{"formula": "polar orthorhombic Hf0.5Zr0.5O2 (space group 29) with cation-site Y at 6.25% and compensating O vacancies on 1.56% of the O sublattice", "case": "(001) film, εxx = εyy = -3%, single SQS cell (Hf15Zr15Y2O63)", "xc": "r²SCAN+rVV10", "effective coordination number of oxygen": 3.4, "average bond length of O [Å]": 2.115}
{"formula": "polar orthorhombic Hf0.5Zr0.5O2 (space group 29) with cation-site Sr at 3.12% and compensating O vacancies on 1.56% of the O sublattice", "case": "(001) film, εxx = εyy = -1%, single SQS cell (Zr16Hf15SrO63)", "xc": "r²SCAN+rVV10", "effective coordination number of oxygen": 3.4, "average bond length of O [Å]": 2.129}
{"formula": "antipolar Pbca-Hf0.5Zr0.5O2 with 6.25% of the host cations replaced by yttrium and 1.56% of the oxygen sites left vacant to compensate", "case": "fully relaxed Hf15Zr15Y2O63 supercell, one special quasi-random structure", "xc": "r²SCAN+rVV10", "effective coordination number of oxygen": 3.4, "average bond length of O [Å]": 2.142}
{"formula": "tetragonal (P42/nmc) Hf0.5Zr0.5O2 with Ti on 3.12% of the cation sites", "case": "stress-free, one quasi-random Zr16Hf15TiO64 cell", "xc": "r²SCAN+rVV10", "effective coordination number of oxygen": 3.2, "average bond length of O [Å]": 2.134}